α-cristobalite SiO$_2$(101) slab with single (Q3) silanols at a coverage of 4.9 nm⁻², C atom (in a molecule with no bond to the surface; bonded to H and 2 N; C-N 1.33 Å) of intact adsorbed 1,2,4-triazole, coverage 0.61 × 10¹⁴ cm⁻²; HSE06 ΔSCF on r2SCAN+rVV10 geometries (remark: its lab check passed, but had no case like this); carbon 1s ionisation energy referred to the adsorbate-free surface's vacuum level after calibration against a single measured line: 293.08 eV
bare monoclinic HfO2(-111), C atom (in C2H6N; bonded to 3 H and N; C-N 1.47 Å) of the adsorbed product of the step SiMe3(NMe2) → SiMe3* + NMe2*, coverage 0.76 per nm²; r2SCAN ΔSCF on r2SCAN+rVV10 geometries (remark: its lab check passed, but had no case like this; the product may have lower forms); carbon 1s ionisation energy referred to the adsorbate-free surface's vacuum level after calibration against a single measured line: 290.03 eV